DFT (PBE) gives BaPbSO6 in No. 216 (remark: doubtful) a lowest optical phonon at the zone centre (negative if imaginary) of 26.34 cm⁻¹. DFT (PBE) predicts that Hg2SSe in R3m has a lowest optical phonon at the zone centre (negative if imaginary) of 21.63 cm⁻¹. DFT (PBEsol) predicts that altaite (PbTe) (under uniaxial strain of +1.2% in the [001] direction) has a lowest optical phonon at the zone centre (negative if imaginary) of 27.10 cm⁻¹. PBE+U+D3(BJ) predicts that Cu2InScO4 in No. 164 has a lowest optical phonon at the zone centre (negative if imaginary) of 35.14 cm⁻¹.